Computed values

| Compound | Symmetry | Case | Functional | Remark | Result |
|---|---|---|---|---|---|
| potassium fluorotitanate (K2TiF6) | P-3m1, No. 164 | (10-10) facet, 4.9-Å-thick slab | r2SCAN | - | ⟨dNN⟩ 2.060 Å; geometric slab thickness excluding atomic radii 3.026 Å; separation of the closest pair of atoms 1.858 Å |
| Ni2Ge3 | P-3m1, No. 164 | (10-10) facet, 3.5-Å-thick slab | PBE | - | ⟨dNN⟩ 2.334 Å; geometric slab thickness excluding atomic radii 2.508 Å; separation of the closest pair of atoms 2.324 Å |
| ordered MoS1.5Se0.5 | C2/m, No. 12 | isolated sheet, 2 monolayers | PBE+D3(BJ) | - | ⟨dNN⟩ 2.421 Å; thickness between the outermost atoms 9.453 Å; average spacing between adjacent layers 6.260 Å |
| fcc rhodium metal | - | (111) facet, 10.9-Å-thick slab | PBEsol | - | ⟨dNN⟩ 2.649 Å; geometric slab thickness excluding atomic radii 8.650 Å; separation of the closest pair of atoms 2.643 Å |
| CoFe | - | (11-20) film, about 9 Å thick, with Ti for the outermost Fe | PBE | doubtful: the cells may differ in a second way, such as a distortion that only some of them made, so their differences needn't come from the stated change | ⟨dNN⟩ 2.382 Å; thickness between the outermost atoms 8.475 Å; distance from a substituted site to the nearest host atom in the film 2.422 Å |
| YAlO3 | R-3c | (11-20) surface, 10.5 Å film | PBEsol | - | ⟨dNN⟩ 1.937 Å; geometric slab thickness excluding atomic radii 9.779 Å; separation of the closest pair of atoms 1.826 Å |
| Be2BiI | P3m1, No. 156 | (11-20) facet, 10.3-Å-thick slab | PBEsol | doubtful: the cells may differ in a second way, such as a distortion that only some of them made, so their differences needn't come from the stated change | ⟨dNN⟩ 2.397 Å; geometric slab thickness excluding atomic radii 9.159 Å; separation of the closest pair of atoms 2.179 Å |
| ordered W0.5Mo0.5Te2 | Pm, No. 6 | isolated sheet, 2 monolayers | PBE+D3(BJ) | - | ⟨dNN⟩ 2.741 Å; thickness between the outermost atoms 10.88 Å; average spacing between adjacent layers 6.739 Å |
| Mg2Zn3Te5 | Imm2 | (100) surface, 4.4 Å film | PBEsol | - | ⟨dNN⟩ 2.597 Å; geometric slab thickness excluding atomic radii 3.147 Å; separation of the closest pair of atoms 2.550 Å |
| Be2YN2Br | P-6m2, No. 187 | (11-20) facet, 7.8-Å-thick slab | PBE | doubtful: the cells may differ in a second way, such as a distortion that only some of them made, so their differences needn't come from the stated change | ⟨dNN⟩ 1.932 Å; geometric slab thickness excluding atomic radii 7.799 Å; separation of the closest pair of atoms 1.702 Å |
| InBP2 | - | (11-20)-oriented film, approximately 7 Å thick, indexed in the ordered unit cell, with N on the outermost P sites | PBEsol | - | ⟨dNN⟩ 1.896 Å; thickness between the outermost atoms 5.096 Å; distance from a substituted site to the nearest host atom in the film 1.386 Å |
| zinc dichloride (ZnCl2) | R-3m, No. 166 | isolated sheet, 2 monolayers | PBE+D3(BJ) | - | ⟨dNN⟩ 2.470 Å; thickness between the outermost atoms 8.623 Å; average spacing between adjacent layers 5.864 Å |